- SnO$_2$(101) deposited on Ta$_2$O$_5$(100): r2SCAN+rVV10 work of separation 3.20 J m⁻², minimum atom–atom distance between film and substrate 2.08 Å, interface dipole Δ -0.23 eV
- a-Si$_{0.7}$La$_{0.3}$O$_{1.85}$–4H-SiC interface: DFT (r2SCAN) (remark: a learned potential made the glass) density ρ of the insulating film 3.564 g/cm^3, insulator's high-frequency relative permittivity ε$_∞$ 2.716
- ZrN(100)/TmNiSb(100) Schottky contact: r2SCAN+rVV10 with HSE06 band edges (remark: this method failed a lab check: a barrier's change between two metals on one substrate; 4f levels left out) n-type Schottky barrier 0.00 eV, p-type Schottky barrier 0.39 eV
- P42/mnm SnO2(100) on F-43m CuBr(110): r2SCAN+rVV10 with HSE06 band edges valence band offset ΔE$_v$ (positive if lower in CuBr) -2.21 eV, conduction band offset ΔE$_c$ (positive if lower in CuBr) -1.54 eV
- Ru(0001)–C(001) (diamond type) interface: r2SCAN+rVV10 (remark: this method failed its lab check) work of separation 4.09 J m⁻², adhesion work (no more than twice the surface energy of the metal) 4.09 J m⁻², contact angle 75 degrees
- P63/mmc Ti(10-10) on P4/mmm TaRu(101): r2SCAN+rVV10 work of separation 5.58 J m⁻², minimum atom–atom distance between film and substrate 2.59 Å, ΔΦ (Ti relative to TaRu) -0.67 eV
- MgO(100) deposited on TiC(100): r2SCAN+rVV10 (remark: this method missed its lab check) out-of-plane optical permittivity ε$_∞$,⊥ of the film 3.02
- P-3m1 Ag2F(10-10) on Pnma CuSbS2(001): r2SCAN+rVV10 minimum atom–atom distance between film and substrate 2.17 Å, interface dipole Δ 0.61 eV
- Zr$_3$GeO$_8$(001) deposited on TiC(100): r2SCAN+rVV10 (remark: an idealized interface; this method failed its lab check) relaxed-ion interfacial 1/C 0.1 m²/F, interface contribution to EOT (relaxed ions) 0.0 Å
- β-AlGaO$_3$/β-In$_{0.5}$Al$_{1.5}$O$_3$ on a (001) β-Ga$_2$O$_3$ substrate: a dielectric-dependent hybrid + SOC conduction band offset ΔE$_c$ (positive if lower in β-AlGaO$_3$) -0.080 eV, theoretical E$_g$(β-AlGaO$_3$) 6.044 eV, theoretical E$_g$(β-In0.5Al1.5O3) 6.107 eV
- amorphous SiO$_2$/largely crystalline HfO$_2$ with a layer of Bi-La oxide containing 50% Bi and 50% La: r2SCAN with HSE06's opening (remark: a learned potential made the glass) theoretical slab band-gap energy 4.377 eV
- Pm-3m FeCo(110) on P63/mmc Zr2InN(0001): r2SCAN+rVV10 work of separation 4.55 J m⁻², minimum atom–atom distance between film and substrate 2.51 Å, ΔΦ (FeCo relative to Zr$_2$InN) 0.41 eV
- BaZr0.5Ge0.5O3/BaTiO3 on KTaO3(001): a dielectric-dependent hybrid + SOC valence band offset ΔE$_v$ (positive if lower in BaTiO$_3$) -0.524 eV, theoretical E$_g$(BaZr$_{0.5}$Ge$_{0.5}$O$_3$) 6.147 eV, theoretical E$_g$(BaTiO$_3$) 3.197 eV
- monoclinic MoO$_2$(10-1) deposited on RuAs$_2$(010): r2SCAN+rVV10 (remark: this method failed a lab check: work of separation) work of separation 0.82 J m⁻²
- ZrN in contact with O-terminated diamond(111): DFT (r2SCAN) γ$_{int}$ -5.89 J m⁻²
- CuAu(101) on RhSi(110) (FeSi structure): r2SCAN+rVV10 work of separation 2.58 J m⁻², adhesion work (no more than twice the surface energy of the metal) 2.58 J m⁻², contact angle 33 degrees, interface spacing 1.65 Å